{"formula": "Mo on W's site in free-standing monolayer WS2 (2H) under 4% biaxial tension", "xc": "rev-vdW-DF2", "remark": "not checked against measurements", "neutral formation energy from bcc Mo and bcc W [eV]": -0.22}